r²SCAN predicts that B on Al's site next to Be on Al's site in wurtzite AlN (space group P63mc) (charge -1) (remark: such values missed their lab check, which had only other elements) has an initial-state Al 2p binding-energy shift from the perfect crystal (one atom 2.5 Å from the defect's centre) of -0.53 eV, an initial-state Al 2p binding-energy shift from the perfect crystal (mean over 3 atoms 2.6 Å from the defect's centre) of -0.49 eV, an initial-state Al 2p binding-energy shift from the perfect crystal (one atom 3.3 Å from the defect's centre) of -0.36 eV, an initial-state Al 2p binding-energy shift from the perfect crystal (mean over 2 atoms 3.4 Å from the defect's centre) of -0.56 eV and an initial-state Al 2p binding-energy shift from the perfect crystal (one atom 4.0 Å from the defect's centre) of -0.32 eV.

r²SCAN gives Sc_Al in aluminum arsenide (AlAs) (charge state 0) (remark: such values missed their lab check, which had only other elements; one k-point can split like atoms by about 0.3 eV) an initial-state Al 2p binding-energy shift from the perfect crystal (mean over 11 atoms 4.1 Å from the defect's centre) of 0.01 eV.